formula & system & theory & remark & mean net Bader charge on the cations of cation layer 1 [e] & mean net Bader charge on the cations of cation layer 2 [e] & mean net Bader charge on the cations of cation layer 3 [e] & mean net Bader charge on the cations of cation layer 4 [e] & mean net Bader charge on the cations of cation layer 5 [e] & mean net Bader charge on the cations of cation layer 6 [e] \\
\hline
a shorted capacitor of wurtzite AlN (0001) between Al(111) electrodes & 8 cation planes thick, fcc Al strained to fit the film, abrupt single-domain model, planes counted from the interface that the polarization points away from & r2SCAN+rVV10 & not checked against measurements; an electrode reconstructed & 2.40 & 2.40 & 2.40 & 2.40 & 2.40 & 2.40 \\
P4mm BaTiO3(001) slab between two SrO-terminated SrRuO3(001) electrodes held at the same potential & 17 cation planes thick, ending in TiO2, cubic perovskite SrRuO3 strained to fit the film, abrupt single-domain model, with Zr in place of all the outermost cations at its top interface, polarized toward the top interface, planes counted from the interface that the polarization points away from & r2SCAN+rVV10 & not checked against measurements & 2.30 & 1.56 & 2.30 & 1.56 & 2.30 & 1.56 \\
a shorted capacitor of polar (Pca21) Hf0.5Zr0.5O2 (111) between Ru(0001) electrodes & 6 cation planes thick, ordered alloy, hcp Ru strained to fit the film, abrupt single-domain model, polarization counted from cubic fluorite, polarized from bottom to top, with one added H atom in the top electrode, one per 45 Å², neutral cell, planes counted from the interface that the polarization points away from & r2SCAN+rVV10 & not checked against measurements & 2.57 & 2.67 & 2.67 & 2.67 & 2.67 & 2.52 \\
a shorted capacitor of wurtzite Al0.67Sc0.33N (0001) between Al(111) electrodes & 8 cation planes thick, ordered alloy with zigzag chains of the rarer cation, fcc Al strained to fit the film, abrupt single-domain model, with 2/3 N added for each outermost cation at its top interface, polarized toward the top interface, planes counted from the interface that the polarization points away from & r2SCAN+rVV10 & not checked against measurements; an electrode reconstructed & 2.22 & 2.23 & 2.22 & 2.23 & 2.23 & 2.23 \\
metal-ferroelectric-metal stack of (001)-oriented P4mm BaTiO3 and Au(001) electrodes at zero bias & 17 cation planes thick, ending in TiO2, fcc Au strained to fit the film, abrupt single-domain model, planes counted from the interface that the polarization points away from & r2SCAN+rVV10 & not checked against measurements & 2.25 & 1.56 & 2.30 & 1.56 & 2.30 & 1.56 \\
a shorted capacitor of wurtzite AlN (0001) between NbN(110) electrodes & 8 cation planes thick, rock-salt NbN strained to fit the film, abrupt single-domain model, planes counted from the interface that the polarization points away from & r2SCAN+rVV10 & not checked against measurements & 2.39 & 2.40 & 2.40 & 2.40 & 2.40 & 2.40 \\
short-circuited TaN(111)/wz-Zn0.67Mg0.33O(0001)/TaN(111) heterostructure with each electrode terminated by its N plane & 8 cation planes thick, ordered alloy with zigzag chains of the rarer cation, rock-salt TaN strained to fit the film, abrupt single-domain model, planes counted from the interface that the polarization points away from & r2SCAN+rVV10 & not checked against measurements; an electrode reconstructed & 1.40 & 1.40 & 1.41 & 1.41 & 1.41 & 1.41 \\
ferroelectric o-phase (Pca21) Hf0.5Zr0.5O2 (001) layer between two grounded Mo (110) contacts & 8 cation planes thick, ordered alloy, bcc Mo strained to fit the film, abrupt single-domain model, polarization counted from cubic fluorite, with 1/2 O added and 1/2 H added for each outermost cation at its top interface, polarized toward the top interface, planes counted from the interface that the polarization points away from & r2SCAN+rVV10 & not checked against measurements & 2.45 & 2.67 & 2.67 & 2.67 & 2.67 & 2.67 \\
short-circuited MoSi2(110)/wurtzite AlN(0001)/MoSi2(110) capacitor & 8 cation planes thick, tetragonal MoSi2 strained to fit the film, abrupt single-domain model, polarized from bottom to top, with one N moved from the film's outermost layer into the electrode at the top interface, one per 75 Å², neutral cell, planes counted from the interface that the polarization points away from & r2SCAN+rVV10 & not checked against measurements; an electrode reconstructed & 2.39 & 2.40 & 2.40 & 2.40 & 2.40 & 2.40 \\
a shorted capacitor of wurtzite GaN (0001) between Nb-ended NbN(111) electrodes & 8 cation planes thick, rock-salt NbN strained to fit the film, single domain, planes counted from the interface that the polarization points away from & r2SCAN+rVV10 & not checked against measurements; an interface reacted & 1.60 & 1.61 & 1.62 & 1.62 & 1.62 & 1.62 \\
short-circuited Rh(111)/Hf0.5Zr0.5O2(111)/Rh(111) capacitor with the film in the ferroelectric Pca2_1 phase & 8 cation planes thick, ordered alloy, fcc Rh strained to fit the film, abrupt single-domain model, polarization counted from cubic fluorite, planes counted from the interface that the polarization points away from & r2SCAN+rVV10 & not checked against measurements & 2.59 & 2.67 & 2.67 & 2.67 & 2.67 & 2.67 \\
a shorted capacitor of tetragonal (P4mm) PbTiO3 (001) between Pt(001) electrodes & 17 cation planes thick, ending in PbO, fcc Pt strained to fit the film, abrupt single-domain model, with La in place of all the outermost cations at its top interface, polarized toward the top interface, planes counted from the interface that the polarization points away from & r2SCAN+rVV10 & not checked against measurements & 1.39 & 2.30 & 1.44 & 2.31 & 1.44 & 2.31 \\
wurtzite Al0.67Sc0.33N(0001) capacitor with short-circuited Pt(111) electrodes & 8 cation planes thick, ordered alloy with zigzag chains of the rarer cation, fcc Pt strained to fit the film, abrupt single-domain model, planes counted from the interface that the polarization points away from & r2SCAN+rVV10 & not checked against measurements & 2.23 & 2.23 & 2.22 & 2.23 & 2.23 & 2.23 \\
slab of hexagonal wurtzite GaN(0001) in contact on both sides with the Ti-terminated surface of short-circuited TiB2(0001) electrodes & 8 cation planes thick, AlB2-type TiB2 strained to fit the film, abrupt single-domain model, planes counted from the interface that the polarization points away from & r2SCAN+rVV10 & not checked against measurements; the electrode is strained by up to 5.2% & 1.60 & 1.62 & 1.62 & 1.62 & 1.62 & 1.62 \\
ferroelectric o-phase (Pca21) Hf0.5Zr0.5O2 (001) layer between two grounded W (110) contacts & 8 cation planes thick, ordered alloy, bcc W strained to fit the film, single domain, polarization counted from cubic fluorite, with Si in place of all the outermost cations at its top interface, polarized away from the top interface, planes counted from the interface that the polarization points away from & r2SCAN+rVV10 & not checked against measurements; an interface reacted & 2.60 & 2.67 & 2.67 & 2.67 & 2.67 & 2.67 \\
(0001) slab of Al0.67Sc0.33N in the wurtzite structure between the SrO faces of shorted SrIrO3(001) electrodes & 8 cation planes thick, ordered alloy with zigzag chains of the rarer cation, cubic perovskite SrIrO3 strained to fit the film, single domain, polarity named as it started, planes counted from the interface that the polarization points away from & r2SCAN+rVV10 & not checked against measurements; the electrode is strained by up to 5.1%; the film didn't stay uniform, so its phase and any polarization are only the starting ones; an electrode reconstructed; an interface reacted & 2.20 & 2.22 & 2.23 & 2.23 & 2.23 & 2.23 \\
wurtzite AlN(0001) capacitor with short-circuited Pd(111) electrodes & 8 cation planes thick, fcc Pd strained to fit the film, abrupt single-domain model, planes counted from the interface that the polarization points away from & r2SCAN+rVV10 & not checked against measurements & 2.39 & 2.40 & 2.40 & 2.40 & 2.40 & 2.40 \\
short-circuited capacitor of tetragonal P4mm BaTiO3(001) with O-terminated RuO2(110) electrodes & 11 cation planes thick, ending in TiO2, rutile RuO2 strained to fit the film, abrupt single-domain model, planes counted from the interface that the polarization points away from & r2SCAN+rVV10 & not checked against measurements & 2.24 & 1.56 & 2.27 & 1.56 & 2.28 & 1.56 \\